First-principles data

We ran r2SCAN meta-GGA on PdPtZn6 (space group #123) and found that its field gradient Vzz (Pt) is -1.77 ×10²¹ V/m² and its field gradient's asymmetry (Pt) is 0.00. We ran r2SCAN meta-GGA on Li2Mg2IrAuIn2 (space group P-4m2) and found that its field gradient Vzz (Ir) is -0.53 ×10²¹ V/m² and its field gradient's asymmetry (Ir) is 0.00. We ran r2SCAN+rVV10 on Hg(PF6)Cl (space group C2) and found that its field gradient Vzz (Hg) is -33.1 ×10²¹ V/m², its field gradient's asymmetry (Hg) is 0.29, its quadrupole coupling size (Hg) is 309 MHz and its highest NQR line (Hg) is 157 MHz. We ran r2SCAN meta-GGA on Y2Ir3PtGe4 (space group P-4m2) and found that its field gradient Vzz (Pt) is 3.13 ×10²¹ V/m² and its field gradient's asymmetry (Pt) is 0.00. When La6Ag5Au (space group #65) is calculated with r2SCAN meta-GGA, the field gradient Vzz (Au) is 1.47 ×10²¹ V/m², the field gradient's asymmetry (Au) is 0.27, the quadrupole coupling size (Au) is 19.5 MHz and the highest NQR line (Au) is 9.85 MHz. When SrMgAu (space group P4/nmm) is calculated with r2SCAN meta-GGA, the field gradient Vzz (Au) is -5.06 ×10²¹ V/m², the field gradient's asymmetry (Au) is 0.00, the quadrupole coupling size (Au) is 66.9 MHz and the highest NQR line (Au) is 33.5 MHz. When TiIrSn (space group #62) is calculated with r2SCAN meta-GGA, the field gradient Vzz (Ir) is 10.1 ×10²¹ V/m² and the field gradient's asymmetry (Ir) is 0.93. We ran r2SCAN meta-GGA on ZrNbHgC (space group #164) and found that its field gradient Vzz (Hg) is -54.7 ×10²¹ V/m², its field gradient's asymmetry (Hg) is 0.00, its quadrupole coupling size (Hg) is 512 MHz and its highest NQR line (Hg) is 256 MHz. We ran r2SCAN+rVV10 on C15H17AuBrN5 (space group #2) and found that its field gradient Vzz (Au) is -102 ×10²¹ V/m², its field gradient's asymmetry (Au) is 0.06, its quadrupole coupling size (Au) is 1346 MHz and its highest NQR line (Au) is 674 MHz. When HfCo2Ir (space group P4/mmm) is calculated with r2SCAN meta-GGA, the field gradient Vzz (Ir) is -24.7 ×10²¹ V/m², the field gradient's asymmetry (Ir) is 0.00, the quadrupole coupling size (Ir) is 488 MHz and the highest NQR line (Ir) is 244 MHz. We ran r2SCAN meta-GGA on Pd2AuAl3 (space group #123) and found that its field gradient Vzz (Au) is -3.80 ×10²¹ V/m² and its field gradient's asymmetry (Au) is 0.00. When Sc4Ir2In5 (space group #10) is calculated with r2SCAN meta-GGA, the field gradient Vzz (Ir) is 23.3 ×10²¹ V/m², the field gradient's asymmetry (Ir) is 0.12, the quadrupole coupling size (Ir) is 460 MHz and the highest NQR line (Ir) is 231 MHz. When Y5AlSn2 (space group #140) is calculated with r2SCAN meta-GGA, the field gradient Vzz (Al) is -0.05 ×10²¹ V/m², the field gradient's asymmetry (Al) is 0.00, the quadrupole coupling size (Al) is 0.171 MHz and the highest NQR line (Al) is 0.051 MHz. When YPt2Si2 (space group #139) is calculated with r2SCAN meta-GGA, the field gradient Vzz (Pt) is -3.74 ×10²¹ V/m², the field gradient's asymmetry (Pt) is 0.00 and the field gradient Vzz (Si) is 0.22 ×10²¹ V/m². We ran r2SCAN+rVV10 on PtBi5 (space group #8) and found that its field gradient Vzz (Pt) is 2.48 ×10²¹ V/m² and its field gradient's asymmetry (Pt) is 0.20. When Fr2HgI4 (space group #11) is calculated with r2SCAN+rVV10, the field gradient Vzz (Hg) is 5.44 ×10²¹ V/m², the field gradient's asymmetry (Hg) is 0.70, the quadrupole coupling size (Hg) is 50.9 MHz and the highest NQR line (Hg) is 27.5 MHz. We ran r2SCAN meta-GGA on Ba4AgSn (space group #15) and found that its field gradient Vzz (Ag) is 10.7 ×10²¹ V/m², its field gradient's asymmetry (Ag) is 0.43, its field gradient Vzz (Sn) is 6.68 ×10²¹ V/m² and its field gradient's asymmetry (Sn) is 0.20. When Hg3(AsO4)Br (space group #198) is calculated with r2SCAN meta-GGA, the field gradient Vzz (Hg) is -26.6 ×10²¹ V/m², the field gradient's asymmetry (Hg) is 0.45, the quadrupole coupling size (Hg) is 249 MHz and the highest NQR line (Hg) is 128 MHz. We ran r2SCAN meta-GGA on tetragonal Pt2MnGa and found that its field gradient Vzz (Pt) is 8.40 ×10²¹ V/m² and its field gradient's asymmetry (Pt) is 0.00. When AgAu2Sn6 (space group #12) is calculated with r2SCAN meta-GGA, the field gradient Vzz (Au) is 1.93 ×10²¹ V/m², the field gradient's asymmetry (Au) is 0.43, the quadrupole coupling size (Au) is 25.6 MHz and the highest NQR line (Au) is 13.2 MHz. We ran r2SCAN+rVV10 on K5AuO2At2 (space group #55) and found that its field gradient Vzz (Au) is -53.5 ×10²¹ V/m², its field gradient's asymmetry (Au) is 0.12, its quadrupole coupling size (Au) is 708 MHz and its highest NQR line (Au) is 355 MHz. When NaHg2AlF8 (space group C2/m) is calculated with r2SCAN meta-GGA, the field gradient Vzz (Hg) is -15.7 ×10²¹ V/m² and the field gradient's asymmetry (Hg) is 0.14. When YIrPdSi2 (space group I-4m2) is calculated with r2SCAN meta-GGA, the field gradient Vzz (Si) is -1.16 ×10²¹ V/m² and the field gradient's asymmetry (Si) is 0.19. When MoPt2Ag (space group #123) is calculated with r2SCAN meta-GGA, the field gradient Vzz (Mo) is 0.55 ×10²¹ V/m², the quadrupole coupling size (Mo) is 0.294 MHz, the highest NQR line (Mo) is 0.088 MHz, the field gradient Vzz (Pt) is 5.53 ×10²¹ V/m² and the field gradient's asymmetry (Pt) is 0.00.